Formula; Symmetry; Theory; Remark; Calculated E_gap [eV]
FeCuSb2Te2; Pmc21, No. 26; HSE06 hybrid DFT; "not the ground state; doubtful"; 0.34